HSE gives K2EuSiSe5 in P2_1/c, no. 14 a theoretical direct gap Eg^dir of 1.95 eV. In the lab, it shows a band gap of 2.0 eV (monoclinic).
HSE predicts that CuC3N7H4 in P-1, no. 2 has a theoretical direct gap Eg^dir of 2.62 eV.
r2SCAN+rVV10 predicts that PbTe in Cm has a theoretical direct gap Eg^dir of 1.09 eV and a theoretical energy gap including spin-orbit interaction of 0.40 eV. When PbTe (rock-salt, Fm-3m) is measured, the band gap is 0.3 eV. When PbTe (rocksalt, Fm-3m) is measured, the smallest direct gap is 0.32 eV (300 K, direct).
HSE predicts that TlPd3O4 in Fm-3m, no. 225 has a theoretical direct gap Eg^dir of 2.74 eV, a theoretical energy gap including spin-orbit interaction of 1.97 eV and a theoretical smallest direct gap including spin–orbit coupling (SOC) of 1.97 eV.
HSE gives H2SeBr6 in C2/c, no. 15 a theoretical direct gap Eg^dir of 3.08 eV and a theoretical energy gap including spin-orbit interaction of 2.91 eV.
HSE predicts that PaZrI6 in P-31m, no. 162 has a theoretical direct gap Eg^dir of 1.25 eV.
HSE predicts that Cs3Na2HgF9 in P-3m1, no. 164 has a theoretical direct gap Eg^dir of 0.51 eV.
GW (G₀W₀@r2SCAN) gives CdI2-type SiS2 in P-3m1, no. 164 a theoretical direct gap Eg^dir of 3.32 eV, a spectral weight of the quasiparticle peak at the VBM of 0.78 and a renormalisation factor Z at the conduction-band minimum of 0.80.
HSE gives ThS2Br2 in P-1, no. 2 a theoretical direct gap Eg^dir of 3.18 eV, a theoretical energy gap including spin-orbit interaction of 3.16 eV and a theoretical smallest direct gap including spin–orbit coupling (SOC) of 3.19 eV.
HSE gives Na3CePu3S8 in R-3m a theoretical direct gap Eg^dir of 1.38 eV.
r2SCAN+rVV10 gives CaCuCl3 in C2/c, no. 15 a theoretical direct gap Eg^dir of 2.57 eV.
HSE gives Rb2LiIrH6 in P-3m1, no. 164 a theoretical direct gap Eg^dir of 4.82 eV, a theoretical energy gap including spin-orbit interaction of 4.41 eV and a theoretical smallest direct gap including spin–orbit coupling (SOC) of 4.52 eV.